Computed values

| formula | symmetry | system | functional | ionization potential [eV] | experiment |
|---|---|---|---|---|---|
| (110)-oriented N$_2$OSi$_2$ surface | Cmc2$_1$ | 9.4 Å thick film | HSE06@PBE | 7.68 | - |
| Sb$_2$SnTe$_4$ | R$\bar{3}$m | two-dimensional crystal, 2-layer | rev-vdW-DF2 | 4.87 | - |
| bismuth telluride (Bi$_2$Te$_3$) | - | two-dimensional crystal | TPSS | 5.48 | - |
| (10$\bar{1}$0)-oriented WZ AlAs surface | - | 14.0 Å thick film | HSE06@PBE | 5.72 | AlAs (F-43m): ionisation energy 6 eV |
| (11$\bar{2}$0)-oriented wurtzite InSb surface | - | 4.6 Å thick film | GGA-PBEsol | 5.01 | InSb (F-43m): ionisation energy 4.8 eV (sum of gap and electron affinity) |
| lead tin selenide (PbSnSe$_2$) | R$\bar{3}$m | (11$\bar{2}$0) surface, 8.7 Å thick film | r²SCAN | 4.69 | - |
| BrCl$_3$PdPt | - | two-dimensional crystal | GGA-PBEsol | 6.13 | - |
| sodium yttrium sulfide (NaYS$_2$) | R$\bar{3}$m | (11$\bar{2}$0) surface, 9.8 Å thick film | GGA-PBE | 4.71 | - |
| CaI2 | Pnnm | (001) surface, 13.7 Å film | MS2 | 6.35 | - |
| magnesium indium titanium nitride (MgIn$_2$TiN$_4$) | P$\bar{6}$m2 | (11$\bar{2}$0) surface, 7.0 Å thick film | GGA-PBE | 4.65 | - |
| (100)-oriented O$_6$PbSrTiZr surface | I$\bar{4}$ | 8.6 Å thick film | revPBE | 5.50 | - |
| 3R-Cl$_2$Zr | - | two-dimensional crystal, 3-layer | PBE+D3(BJ) | 3.95 | - |
| scandium gallium oxide (ScGaO$_3$) | C2/m | (100) surface, 12.5 Å thick film | GGA-PBEsol | 6.51 | - |
| MgCdZnO3 | P3m1 | (11-20) surface, 10.1 Å film | GGA-PBEsol | 5.52 | - |
| Pb2SSe | P4/mmm | (110) surface, 9.0 Å film | GGA-PBE | 4.29 | - |
| GeO | P4/nmm | two-dimensional crystal, 2-layer | r2SCAN+rVV10 | 5.20 | - |